Simulation summary

## gallium nitride GaN, carriers: holes
full matrix elements in PBEsol, on HSE06's bands results
hole mobility calculated with full matrix elements: 61 cm²/(V s)

## hexagonal WSeS in P-6m2, carriers: holes
full matrix elements in PBEsol, on HSE06's bands results
hole mobility calculated with full matrix elements: 800 cm²/(V s)